SrMgSiO4 (Pnma), (001) surface | r²SCAN | surface energy: 1.31 J m-2
CuInSi4P4 (P1), (010) surface | r²SCAN (remark: may be polar) | surface energy: 1.08 J m-2
In$_3$Tl$_2$LiF$_{12}$ (P2$_1$/c), (001) surface | r²SCAN+rVV10 | surface energy: 0.53 J m-2
hafnium (Im$\bar{3}$m), (321) surface | r²SCAN (remark: perhaps lowered by a distortion) | surface energy: 1.56 J m-2